Computed values

ordered In$_{0.1}$Ga$_{0.1}$Al$_{0.8}$As in Cm (biaxially strained by -2% in the (100) plane) was studied in DFT-PBE, where its directionally averaged hole effective mass (harmonic mean) equals 0.231 m_0, its energy difference ΔE with respect to the unstrained lattice equals 8.314 meV per atom and its mean in-plane stress σ$_∥$ (positive = tensile) equals -2.806 GPa.